Computed values

interstitial O atom in the vicinity of the a-Al<sub>2</sub>O<sub>3</sub>/a-InGaZnO<sub>4</sub> interface (2.3 Å into the amorphous InGaZnO4 from interface 1, bonded to 2 O at charge +2, bonded to 2 Ga + 1 Zn at charge -2) was studied in r2SCAN meta-GGA (remark: one site in one model; one charge is only metastable; the glass itself may hold the carrier; the defect moves or rebonds away from this site; the same calculation in HSE06 missed its lab check), where its E(+1/0) − E<sub>V</sub>, with E<sub>V</sub> of amorphous InGaZnO<sub>4</sub> equals -0.07 eV.
Within HISS, N on the O site near the a-SiO<sub>2</sub>/a-InGaZnO<sub>4</sub> heterointerface (interface model 2) (3.5 Å into the amorphous InGaZnO4 from interface 1) (remark: one site in one model; a metastable level in HSE06; the same calculation in HSE06 missed its lab check) is found to have an E(+1/0) − E<sub>V</sub>, with E<sub>V</sub> of amorphous InGaZnO<sub>4</sub> of 1.76 eV and an E(0/-1) − E<sub>V</sub>, with E<sub>V</sub> of amorphous InGaZnO<sub>4</sub> of 1.59 eV.